First-principles data

formula  symmetry  system  theory  result
Ru2CuAl3  -  (010) film, about 12 Å thick ({110} on the underlying cubic axes)  hybrid DFT (HSE06)  electron work function 4.8 eV
CaSr₈  I4/mmm, tetragonal  -  r2SCAN+rVV10  E_form 0.0 eV per atom